DFT results

1. HgHfTiAg (Cmm2): PBEsol near-Fermi-level density of states (DOS, window half-width ≈ 0.4 eV) 0.568 states/eV per atom, polycrystalline shear modulus in the Voigt-Reuss-Hill approximation 42.33 GPa, Young's modulus E in the Hill approximation 113.5 GPa, Poisson's ratio from the Hill-averaged bulk and shear moduli 0.341, longitudinal sound speed in the polycrystalline material 3.844 km s⁻¹, polycrystalline transverse sound velocity 1.888 km s⁻¹
2. Ta2WVS8 (Pmm2, no. 25): rVV10 near-Fermi-level density of states (DOS, window half-width ≈ 0.4 eV) 0.425 states/eV per atom, electron spin polarization in an energy window around E_F -13.29 %, maximum local spin moment 1.097 μB
3. K3HfTa2O9 (P-3m1, no. 164), substitutional W impurity at the Ta site, 1/6 substitution: optB88-vdW near-Fermi-level density of states (DOS, window half-width ≈ 0.4 eV) 0.345 states/eV per atom
4. Pt6Cu5As (Immm, no. 71), neutral antisite Pt on the Cu sublattice (site 1 of 3), 36-site supercell: HSE06 near-Fermi-level density of states (DOS, window half-width ≈ 0.4 eV) 0.319 states/eV per atom
5. Ba2MgPd4In3 (C222, no. 21), substitutional La impurity at the Ba site, 1/6 substitution: r2SCAN+SOC near-Fermi-level density of states (DOS, window half-width ≈ 0.4 eV) 0.539 states/eV per atom
6. ZrAgPdSn (F-43m): r2SCAN near-Fermi-level density of states (DOS, window half-width ≈ 0.4 eV) 0.367 states/eV per atom
7. TiAu9 (C2/m, no. 12), substitutional In impurity at the Au site (site 2 of 5), 1/27 substitution: r2SCAN near-Fermi-level density of states (DOS, window half-width ≈ 0.4 eV) 0.411 states/eV per atom
8. Sc4Ru2ZnGa (R-3m, no. 166), substitutional Ag impurity at the Zn site, 1/4 substitution: HSE06 near-Fermi-level density of states (DOS, window half-width ≈ 0.4 eV) 0.421 states/eV per atom